Calculated properties

| Formula | System | Method | Remark | Result |
|---|---|---|---|---|
| amorphous InGaZnO4 with 7.7 oxygen atoms per nm² of its clean surface exchanged for chlorine at 2 Cl per O | reaction O(surface) + 2 HCl(g) → 2 Cl(surface) + H2O(g), 1.16 nm² cell | HSE06//r2SCAN+rVV10 | not checked against measurements; a rebuilt layer, which a real surface needn't reach; one patch of a glass that a learned potential made | ΔE_r averaged over coverage from 0 to this value -1.70 eV; mean differential reaction energy over the coverage step from 6.0 per nm² to this coverage -1.13 eV |
| initially clean Al(111) after adsorption of 10.9 F atoms per nm² | reaction F(g) → F(surface), 0.83 nm² cell | RPBE//r2SCAN+rVV10 | r2SCAN+rVV10 missed its lab check; a rebuilt layer, which a real surface needn't reach | ΔE_r averaged over coverage from 0 to this value -5.07 eV |
| H-terminated Si(111) (one H per top Si atom) with 7.8 H per nm² replaced by F | reaction H(surface) + 1/2 F2(g) → F(surface) + 1/2 H2(g), 1.15 nm² cell | r2SCAN+rVV10 | this method missed its lab check on metals | ΔE_r averaged over coverage from 0 to this value -3.79 eV |
| initially clean Cu(110) after adsorption of 11.2 N atoms per nm² | reaction N(g) → N(surface), 0.72 nm² cell | RPBE//r2SCAN+rVV10 | r2SCAN+rVV10 missed its lab check; a rebuilt layer, which a real surface needn't reach | ΔE_r averaged over coverage from 0 to this value -3.79 eV |
| initially bare monoclinic HfO2(-111), after replacing 5.3 O per nm² by S | reaction O(surface) + H2S(g) → S(surface) + H2O(g), 1.31 nm² cell | RPA@PBEsol//r2SCAN+rVV10 | not checked against measurements | ΔE_r averaged over coverage from 0 to this value 0.14 eV |
| originally bare (10-10) face of wurtzite-type ZnO after uptake of 6.0 HCl molecules per square nanometer | reaction HCl(g) → HCl(surface, split or whole), 1.34 nm² cell | rev-vdW-DF2//r2SCAN+rVV10 | not checked against measurements | ΔE_r averaged over coverage from 0 to this value -1.81 eV; mean differential reaction energy over the coverage step from 4.5 per nm² to this coverage -1.11 eV |
| initially bare Si0.5Ge0.5(100), with buckled dimers (p(2×2)), after adsorbing 4.9 HF per nm² | reaction HF(g) → HF(surface, split or whole), 1.23 nm² cell | RPBE//r2SCAN+rVV10 | r2SCAN+rVV10 missed its lab check on metals; a rebuilt layer, which a real surface needn't reach; one random arrangement of the alloy | ΔE_r averaged over coverage from 0 to this value -1.80 eV; mean differential reaction energy over the coverage step from 3.3 per nm² to this coverage -1.28 eV |
| OH-covered m-ZrO2(-111) with 4.5 nm⁻² bridge-bonded OH, after one-for-one F-for-OH exchange of 1.5 OH nm⁻² | reaction OH(surface) + HF(g) → F(surface) + H2O(g), 1.33 nm² cell | r2SCAN+rVV10 | not checked against measurements | ΔE_r averaged over coverage from 0 to this value -0.56 eV; mean differential reaction energy over the coverage step from 0.8 per nm² to this coverage -0.57 eV |
| initially bare Pt(111), after adsorbing 11.2 O per nm² | reaction O(g) → O(surface), 0.80 nm² cell | RPBE//r2SCAN+rVV10 | r2SCAN+rVV10 missed its lab check; a rebuilt layer, which a real surface needn't reach; r2SCAN+rVV10's magnetism here may be an artefact | ΔE_r averaged over coverage from 0 to this value -3.37 eV |
| low-quartz SiO2(0001), initially bare with surface Si-O-Si linkages, after 7.0 O per square nanometer are each substituted with 2 F | reaction O(surface) + 2 HF(g) → 2 F(surface) + H2O(g), 1.44 nm² cell | RPBE//r2SCAN+rVV10 | not checked against measurements; a rebuilt layer, which a real surface needn't reach | ΔE_r averaged over coverage from 0 to this value -1.22 eV; mean differential reaction energy over the coverage step from 4.9 per nm² to this coverage -0.66 eV |
| initially pristine α-Al2O3(0001) after substitution of 2 Cl for each of 7.3 O atoms per nm² | reaction O(surface) + 2 HCl(g) → 2 Cl(surface) + H2O(g), 1.37 nm² cell | rev-vdW-DF2//r2SCAN+rVV10 | not checked against measurements; a rebuilt layer, which a real surface needn't reach | ΔE_r averaged over coverage from 0 to this value -0.49 eV; mean differential reaction energy over the coverage step from 5.1 per nm² to this coverage 0.36 eV |
| (10-10)-oriented β-Si3N4 whose initially bare surface has lost 2 N and gained 3 O at each of 1.5 sites per nm² | reaction 2 N(surface) + 3 H2O(g) → 3 O(surface) + 2 NH3(g), 1.32 nm² cell | rev-vdW-DF2//r2SCAN+rVV10 | not checked against measurements; a rebuilt layer, which a real surface needn't reach | ΔE_r averaged over coverage from 0 to this value -6.96 eV; mean differential reaction energy over the coverage step from 0.8 per nm² to this coverage -7.14 eV |
| NiSi(010) (Pnma, b < a and b < c) with 10.6 I atoms per nm² adsorbed on the clean surface | reaction HI(g) → I(surface) + 1/2 H2(g), 1.13 nm² cell | r2SCAN+rVV10 | not checked against measurements; a rebuilt layer, which a real surface needn't reach; the starting surface has a lower form | ΔE_r averaged over coverage from 0 to this value -1.09 eV |
| monolayer MoS2 with 2.9 × 10¹⁴ cm⁻² of adsorbed oxygen | reaction O(g) → O(surface), 1.40 nm² cell | rev-vdW-DF2//r2SCAN+rVV10 | not checked against measurements; this coverage is unstable against its neighbours, or a lower structure was missed | ΔE_r averaged over coverage from 0 to this value -3.60 eV |
| initially bare AlN(10-10), after adsorbing 4.3 F per nm² | reaction 1/2 F2(g) → F(surface), 0.93 nm² cell | RPBE//r2SCAN+rVV10 | not checked against measurements; a rebuilt layer, which a real surface needn't reach | ΔE_r averaged over coverage from 0 to this value -3.88 eV; mean differential reaction energy over the coverage step from 2.2 per nm² to this coverage -4.24 eV |
| initially bare W(110), after adsorbing 7.1 F per nm² | reaction HF(g) → F(surface) + 1/2 H2(g), 0.85 nm² cell | rev-vdW-DF2//r2SCAN+rVV10 | r2SCAN+rVV10 missed its lab check | ΔE_r averaged over coverage from 0 to this value -1.25 eV |